Pb3SnTi2O9 (space group No. 123), under 1.5 GPa by TPSS -> computed electronic band gap 1.79 eV